DFT results

When Ti2VO4 (Fdd2) (start: r²SCAN+U) is calculated with DFT (r²SCAN+U), the band gap of the r2SCAN+U run from which G0W0 starts is 0.45 eV.